Calculated properties

clean surface of InGaZnO$_{4}$ in the amorphous phase, surface In atom (bonded to 3 O; 0.9 Å below the adsorbate-free surface's top heavy atom) beside reacted AlMe2Cl (split into CH3AlCl (on O) and CH3 (on O)), coverage 0.86 per nm² | HSE06 ΔSCF on r²SCAN+rVV10 geometries (remark: its lab check passed, but had no case like this; one small patch, and a learned potential made the glass; other products may be lower) | In 3d5/2 binding energy shift relative to the substrate peak: 0.55 eV
clean (110)-oriented InP surface, surface In atom (bonded to 3 P, and to F of the adsorbate; 0.3 Å below the adsorbate-free surface's top heavy atom) beside reacted F2 (split into F (on P) and F (on In)), coverage 0.68 per nm² | HSE06 ΔSCF on r²SCAN+rVV10 geometries (remark: its lab check passed, but had no case like this; other products may be lower) | In 3d5/2 binding energy shift relative to the substrate peak: -0.18 eV
(OH + H)/Si(100)-(2×1) (one pair per dimer, all OH on one side of the row), In atom (bonded to 3 C, and to O of the surface) of intact adsorbed InMe3, coverage 0.85 per nm² | HSE06 ΔSCF on r²SCAN+rVV10 geometries (remark: not checked against measurements) | In 3d5/2 binding energy shift relative to In bonded to 3 C in gas-phase trimethylindium: -2.08 eV